Eu2PtAu (Fm-3m), +2.4% biaxial strain in the (001) plane by PBE → magnetic moment 3.48 μB/atom